Calculated properties

* film of Cd on AlP(110): r2SCAN interface energy 0.91 J/m²
* film of Rh3Se8 on AlN(0001): r2SCAN interface energy 2.07 J/m²